formula; space group; system; functional; remark; result
CaO2; C2/c; (010) surface, 8.9 Å film; HISS; doubtful: it includes the strain energy of another functional's geometry; E_surf 1.47 J/m^2
tetragonal MoTa2O6; P42/mnm; -; PBEsol; -; "single-crystal elastic constant C44 108.6 GPa; isotropic Poisson ratio (VRH) 0.309"
(0 1 0)-oriented monoclinic ordered AlP0.6As0.4 surface; Cm; 5.9 Å thick; PBEsol; -; E_vac − E_VBM 5.51 eV
Ga2S2Te; I41md; Cl substituting for Te, 1 in 6; r2SCAN+D3(BJ); doubtful: it includes the strain energy of another functional's geometry; substitution energy E_sub 0.43 eV
(11-20)-oriented rhombohedral GaPdSrBa surface; R3m; 4.4 Å thick; MVS; -; E_vac − EF 2.57 eV
(1 0 0)-oriented orthorhombic AgSrBa2 surface; Pnma; 8.5 Å thick; HSE06; -; electronic density of states near the Fermi level (within about 0.2 eV) 1.026 states/eV per atom
(1 1 0)-oriented tetragonal lithium oxide surface; P42/mnm; 12.1 Å thick; r2SCAN; -; E_surf 0.75 J/m^2
(1 0 0)-oriented monoclinic SnInSr2 surface; P21/m; 6.2 Å thick; rev-vdW-DF2; -; E_vac − EF 3.17 eV
(1 0 0)-oriented orthorhombic Ag2S3 surface; Fdd2; 9.0 Å thick; HISS; -; calculated band gap 2.04 eV
YB4; P4/mbm; Br substituting for B (site 2 of 3), 6.25% Br; WC; -; electronic density of states near the Fermi level (within about 0.4 eV) 0.222 states/eV per atom
(0 0 1)-oriented orthorhombic Mo6WTa5 surface; Immm; 20.3 Å thick; r2SCAN; -; electronic density of states near the Fermi level (within about 0.2 eV) 0.661 states/eV per atom
(1 1 0)-oriented monoclinic Bi3Te2Se2 surface; C2/m; 8.3 Å thick; HSE06; -; calculated smallest direct gap 0.304 eV
MgHfAs2; R-3m; (10-10) surface, 5.5 Å film; HSE06; doubtful: the k-mesh, or the interpolation on it, may be too coarse; electron affinity (EA) 3.79 eV
Bi2Ge3O9; P63/m; Ir substituting for Ge, 1 in 6; HSE06; -; "calculated maximum gap around the Fermi energy 2.350 eV; calculated gap between the highest occupied and lowest unoccupied levels 2.350 eV; cell spin magnetic moment 1 μ_B; largest atomic spin magnetic moment 0.461 μ_B"
tetragonal Pd6ZrLa; P4/mmm; neutral Zr-site vacancy, 32-site supercell, all Δμ = 0 relative to the elemental phases; HSE06; doubtful: it includes the strain energy of another functional's geometry; E_form 4.73 eV
cubic CuCa4; Pm-3m; neutral O interstitial, supercell of 40 atoms; r2SCAN; doubtful; electronic density of states near the Fermi level (within about 0.4 eV) 0.875 states/eV per atom
CsAcTe2; R-3m; (11-20) surface, 9.7 Å film; r2SCAN; -; E_surf 0.44 J/m^2
tetragonal Al2Ni4TiSc; P4/mmm; Cd replacing Al (14-fold site), substitution level 1/8; r2SCAN+SOC; doubtful: it includes the strain energy of another functional's geometry; substitution energy E_sub 1.20 eV
monoclinic AlIn2PSb2; Pm; -; TPSSh; -; calculated band gap 0.56 eV
(1 0 0)-oriented tetragonal CaBaSb surface; P4/nmm; 12.3 Å thick; r2SCAN; -; E_vac − EF 2.66 eV
(0 0 1)-oriented orthorhombic GaTi2 surface; Cmcm; 6.8 Å thick; mBEEF; -; calculated band gap 0.00 eV
tetragonal BiInMg14; P4/mmm; -; LDA; -; electronic density of states near the Fermi level (within about 0.4 eV) 0.384 states/eV per atom
monoclinic Lu2Na2S3O; C2; -; optB88-vdW; doubtful: the cell's symmetry or starting geometry may have kept it from a lower structure; calculated band gap 2.26 eV
orthorhombic SnAg2SrS4; I222; -; r2SCAN; -; "Hill-averaged shear modulus GH 15.35 GPa; E_Hill 41.00 GPa; isotropic Poisson ratio (VRH) 0.336; speed of sound (longitudinal, polycrystalline) 3.616 km s⁻¹; polycrystalline transverse sound velocity 1.797 km s⁻¹; θD^el 208.1 K"